DFT results

We ran a collision-limit estimate on r2SCAN-D4//PBE0-D3(BJ) on the gas-phase reaction Ru(CO)4(NH3) → Ru(CO)4 + NH3 (remark: not checked against measurements) and found that its log10 k_∞ (s⁻¹), upper bound, 200 °C is 7.0, its log10 k_∞ (s⁻¹), upper bound, 300 °C is 8.8 and its log10 k_∞ (s⁻¹), upper bound, 400 °C is 10.2.

When substitutional C on the Si site at the (4,2) single Shockley stacking fault on the (0001) plane in carborundum (SiC) (space group #186) (6H polytype, Zhdanov numbers counted towards the Si face, charge 0) is calculated with PBEsol on r2SCAN geometries (remark: not checked against measurements), the ΔE_seg (site adjacent to the fault plane, nearest position, negative = segregation favored) is 0.034 eV and the segregation energy at the lowest-energy site near the fault (negative = bound) is 0.009 eV.

When Cl segregated at the Σ5 (310)[001] symmetric tilt grain boundary in fcc Rh (one solute atom per 0.91 nm²) is calculated with RPBE (remark: the same calculation in r2SCAN missed its lab check), the E_seg at the most favorable segregation site, relative to a substitutional site in bulk Rh (negative if bound) is -1.46 eV.

When a two-atom system of uncharged Ba and Lu in free space (lowest electronic state found, head-on collision, by centre-of-mass energy) is calculated with scalar-relativistic MP2 (remark: not checked against measurements), the r_min at 3 eV is 2.225 angstrom, the r_min at 30 eV is 1.587 angstrom, the r_min at 100 eV is 1.269 angstrom, the r_min at 300 eV is 1.001 angstrom and the r_min at 1000 eV is 0.746 angstrom.

When a Mo atom (bonded to 6 C, and to Si of the surface) of intact adsorbed Mo(CO)6 on bare CoSi2(111), ending in a Si-Co-Si trilayer (coverage 0.91 per nm²) is calculated with PBEsol ΔSCF on r2SCAN+rVV10 geometries (remark: not checked against measurements; at best metastable, as a reacted form is lower; less sure for a transition metal in a compound), the vacuum-referenced Mo 3d5/2 binding-energy shift from Mo bonded to 6 C in gas-phase molybdenum hexacarbonyl (using the adsorbate-free surface's work function) is -1.01 eV.

When gaseous GaMe2(OH) (name: hydroxodimethylgallium) is calculated with ωB97M-V//ωB97X-D3(BJ) (remark: not checked against measurements; the ion is at best metastable), the EA (adiabatic) is -0.11 eV and the vertical photodetachment energy of the anion is 0.75 eV.

We ran RPBE on rescaled r2SCAN geometries on a pair of carbon interstitials in ruthenium metal (Ru) (space group #194) (96-site supercell, 2.75 Å apart, sharing 2 host neighbours, each C beside 6 Ru) (remark: not checked against measurements; may not be converged with the cell's size) and found that its pair binding energy (positive when binding is favorable) is -0.304 eV.

We ran PBEsol + Boltzmann transport with a constant mean free path on P3 Pd7 (space group #148) (r2SCAN structure) (remark: the same calculation in r2SCAN missed its lab check; the mean Hall coefficient's sign depends on the scattering that is assumed) and found that its ordinary Hall coefficient R_0 at 295 K in a weak field parallel to a (negative for electron-like carriers) is 0.083 ×10⁻¹⁰ m³/C, its ordinary Hall coefficient R_0 in the low-field limit (T = 295 K, H ∥ c, negative for electrons) is 2.89 ×10⁻¹⁰ m³/C and its direction-averaged initial slope dρ_H/dB of the ordinary Hall resistivity at 295 K (negative if electron-like) is 1.02 ×10⁻¹⁰ m³/C.

When the reaction AsH2* + H* → AsH* + H2(g) (elimination from an adsorbed fragment; the group's H leaves with the other site's H) at neighbouring atoms of two dimers in one row (Si-AsH2 and Si-H) on otherwise H-covered Si(001)-2×1 (2.36 nm² cell) is calculated with RPBE//r2SCAN+rVV10 (remark: not checked against measurements; a spin crossing wasn't calculated; its electronic state is in doubt; the path's product lies well above the lowest; the saddle may be that of another motion), the reverse barrier from the adsorbed products is 0.09 eV.

We ran B2GP-PLYP-D3(BJ)//ωB97X-D3(BJ) on gaseous Mo(C4H6)(CO)2⁺ (doublet, cation of: (butadiene)dicarbonylmolybdenum) (remark: a ground state's spin is unsure) and found that its ΔE_elec (quartet − doublet) is 0.34 eV.

We ran rev-vdW-DF2 on O-precovered (10.9 nm⁻²), Al-terminated θ-CuAl₂(001) with adsorbed C₂H₄ (1.46 nm² cell) (remark: this method missed its lab check on clean surfaces; the surface itself rearranges; the layer rearranges into a higher form than its reference, and a lower one may exist; the layer has a lower arrangement that the search missed; may include a further rebuilding of the surface) and found that its adsorbate binding energy (negative = attractive) is -0.80 eV and its adsorption energy difference from the bare surface (positive if weaker) is 0.39 eV.

We ran PBEsol ΔSCF on r2SCAN+rVV10 geometries on an S atom (in OS; bonded to O, and to 2 Cu of the surface) of reacted SOCl2 (split into OS (on Cu) and 2 × Cl (on Cu)) on clean (111) surface of copper (coverage 1.14 per nm²) (remark: not checked against measurements; other products may be lower) and found that its ΔE_B(S 2p3/2) with Φ of the adsorbate-free surface added, referenced to the S site bonded to O and 2 Cl in gaseous SOCl₂ is -6.85 eV.

We ran DFT-PBEsol on the band of the antisymmetric N-H stretch of weakly hydrogen-bonded NH2 bonded to Hf and Si (one mode per cell) at the reacting site after the step N-H* + Hf(OMe)4 → N-Hf(OMe)3* + MeOH on NH₂/NH-terminated β-Si₃N₄(0001) (6.0 NH₂ nm⁻², 6.0 NH nm⁻²) (1.5 nm² cell) (remark: the product may have lower forms) and found that its mean bond length ⟨r⟩ of the stretching bonds is 1.022 angstrom.

We ran B2GP-PLYP-D3(BJ)//ωB97X-D3(BJ) on the gas-phase ion-pair dissociation e⁻ + IrF₃(NH₂) → IrF₂(NH₂)⁺ + F⁻ + e⁻ (remark: not checked against measurements; spin-contaminated) and found that its thermodynamic threshold (T = 0 K) is 9.21 eV.

We ran optB88-vdW//rev-vdW-DF2 on the reaction 13 Al(CH3CH(CH2)CH3)3(g) + 9/2 [Cu(Me-amd)]2(g) → Cu9Al4(s) + 9 Al(CH3CH(CH2)CH3)2(Me-amd)(g) + 21 CH3C(CH2)CH3(g) + 21/2 H2(g) (Me-amd: N,N'-dimethylacetamidinate) (remark: this method missed its lab check, putting depositions too far uphill) and found that its ΔE_rxn (electronic) is -5.71 eV, its ΔG at 200 °C with each gas at 1 bar is -25.00 eV, its ΔG at 300 °C with each gas at 1 bar is -28.41 eV and its ΔG at 400 °C with each gas at 1 bar is -31.85 eV.

We ran r2SCAN with HSE06 band edges on Mo on Li's site in ferroelectric LiTaO3 (space group R3c) (remark: a further charge may be stable) and found that its most positive stable charge state is 5 e and its q_min (lowest stable charge state) is -1 e.